Computed values

| Crystal | Space group | System | Theory | Result |
|---|---|---|---|---|
| rhombohedral Mg₄Rh₂PtAu(101̄0) | No. 166 | 5.1-Å-thick slab | r²SCAN | electronic DOS in a window of about ±0.2 eV centered on the Fermi energy 0.496 states/eV per atom |
| trigonal K₂BaMnV₂O₈ | No. 164 | v(K)⁰ defect, periodic cell with 28 atoms | PBEsol+DMFT | maximum dynamically screened moment of a d shell in the paramagnetic state 4.801 μB; max. d-shell μ_inst 4.823 μB |